DFT results

According to DFT (PBEsol), orthorhombic B₂TiV in Amm2, No. 38 has a modulus of elasticity in shear of 213 GPa and a modulus of elasticity in tension of 498 GPa.

According to DFT (r2SCAN), orthorhombic O₆Sn₂Zr in Cmmm, No. 65 (temperature: 300) has a r2SCAN Boltzmann-transport lattice thermal conductivity κl along the best-conducting direction at room temperature of 32.67 W/(m·K), a mean κ_lat at room temperature with no phonon–isotope scattering (r2SCAN phonon BTE) of 25.08 W/(m·K), a Γ_4ph/Γ_total of heat-carrying phonons at room temperature (r2SCAN, BTE) of 5.0 %, a r2SCAN BTE mean free path Λ50 at 50% thermal conductivity accumulation at room temperature of 56.4 nm, a r2SCAN phonon thermal conductivity in the a direction at room temperature from Boltzmann transport theory of 19.80 W/(m·K) and a lattice thermal cond. κ_latt ∥ b (T = 300 K, r2SCAN, Boltzmann eq.) of 20.65 W/(m·K).